## clean GaN(10-10), surface Ga atom (bonded to 3 N, and to W of the adsorbate; level with the adsorbate-free surface's top heavy atom) beside intact adsorbed W(CO)6, surface coverage 1.01 nm⁻²
HSE06 ΔSCF on r2SCAN+rVV10 geometries results
remark: its lab check passed, but had no case like this; at best metastable, as a reacted form is lower
XPS chemical shift of Ga 2p3/2 from the substrate component: 1.04 eV

## F/Si(100) at a coverage of 13.5 atoms/nm² (starting from the clean p(2×2) buckled-dimer surface), one impact of a neutral 50 eV Ar atom, incident along the normal, on a line that passes 1.99 Å from F 0.9 Å above the top and 1.23 Å from F 0.2 Å below the top, slab at 0 K, depths below the host's highest atom, negative above it
r2SCAN molecular dynamics results
remark: one trajectory, not a mean
E_kin,slab(t = 22.5 fs): 5.49 eV
E_kin,slab(t = 27.5 fs): 10.83 eV
E_kin,slab(t = 83.5 fs): 18.16 eV
E_kin,slab(t = 226.3 fs): 13.45 eV
E_kin,slab(t = 445.3 fs): 9.69 eV
E_kin,slab(t = 697.3 fs): 7.08 eV

## monoclinic ZrO2, (Ge_Zr–Ca_Zr) defect complex, ground-state configuration in each charge state
HSE results
remark: the pair may not be bound; not checked against measurements
change in defect formation energy at -1.5% volumetric strain under hydrostatic deformation, charge state -4, Fermi level at the VBM: 366 meV
change in defect formation energy at +1.5% volumetric strain under hydrostatic deformation, charge state -4, Fermi level at the VBM: -311 meV
formation enthalpy change of the defect in charge state -4 with -2% equibiaxial strain in the (001) plane, Fermi energy at the valence-band edge: 941 meV
formation enthalpy change of the defect in charge state -4 with +2% equibiaxial strain in the (001) plane, Fermi energy at the valence-band edge: -828 meV
formation energy change ΔE_form at the VBM for defect charge -4 (uniaxial stress ∥ [100], -1% strain): 242 meV
formation energy change ΔE_form at the VBM for defect charge -4 (uniaxial stress ∥ [100], +1% strain): -245 meV

## amorphous InZnO_x (In/Zn = 2/1), 11 O atoms (those within 4 Å of the defect) at an O vacancy holding one H (charge +1; as H on metal; the missing O was bonded to 3 In and 1 Zn; nearest metals In at 1.9 Å, In at 2.3 Å, In at 2.3 Å, Zn at 2.7 Å and In at 3.3 Å)
r²SCAN results
remark: not checked against measurements; a learned potential made the glass; without the cell's charged background, about 0.2 eV higher per unit of positive charge
mean initial-state O 1s core-level shift (CLS) in binding energy vs. the same atoms without the defect: 0.08 eV

## Al8SbAs7 in F-43m, W_i center, alloy with ordered site occupancies
r²SCAN results
shortest W–Al separation, defect charge +2: 2.61 Å
shortest W–Al separation, defect charge +1: 2.57 Å
shortest W–Al separation, defect charge 0: 2.56 Å

## MoOCl4 on Cl/Mo(321) at an Cl precoverage of 7.2 atoms/nm², 1.11 nm² surface supercell
RPBE//rev-vdW-DF2 results
remark: the same calculation in rev-vdW-DF2 missed its lab check on clean surfaces; an adsorbed state may be short-lived; it may split as it lands
E_ads (negative if bound): 0.50 eV
coverage-induced change in adsorption energy from the clean surface (positive if weaker): 5.15 eV

## HfZrO4 in Pc, (Sr_Hf–N_O) defect complex, ordered phase of the alloy, minimum-energy defect configuration at each q
HSE results
remark: the supercell may bias an open shell's anisotropy; not checked against measurements
rate of change of formation energy with (001) in-plane biaxial tensile strain at charge 0: -233 meV/%
dE_f/dε (uniaxial stress ∥ [100], tensile ε > 0, q = 0): -96 meV/%

## hydroxylated monoclinic HfO2(-111), with 2.3 terminal OH and 2.3 bridging OH per nm², N atom (in C4H13N2OSn; bonded to 2 C and Sn) of the adsorbed product of the step O-Sn(NMe2)3* + H2O → O-Sn(NMe2)2(OH)* + HNMe2 (earlier: Sn(NMe2)4 binds at O-H and loses NMe2 as HNMe2), coverage 0.76 per nm²
HSE06 ΔSCF on r2SCAN+rVV10 geometries results
remark: its lab check passed, but had no case like this; the product may have lower forms
N 1s BE (vs. E_vac of the adsorbate-free surface, one-point calibration to experiment): 403.33 eV